Computed values

Within rev-vdW-DF2, N2O adsorbed on Ru(0001) precovered with 1.3 hfac per nm² (1.59 nm² cell, hfac: hexafluoroacetylacetonate) is found to have a net QTAIM charge on the adsorbate of -1.15 e, a ΔWF on adsorption of 0.11 eV and an ω_max of the adsorbate (harmonic) of 844 1/cm.